orthorhombic La2Pt2GaAs (Imm2) by PBEsol -> density 10.06 g/cm³, mean distance to the nearest neighbour 2.708 Å, lattice constant a 4.121 Å, lattice constant b 4.194 Å, lattice constant c 15.52 Å, mean distance from the Pt site to its 3 nearest neighbours 2.496 Å
monoclinic RuNi3Si4 (Pm) by PBE -> density 6.415 g/cm³, mean distance to the nearest neighbour 2.325 Å, lattice constant a 5.446 Å, lattice constant b 3.068 Å, lattice constant c 6.034 Å, β of the conventional cell 90.14 °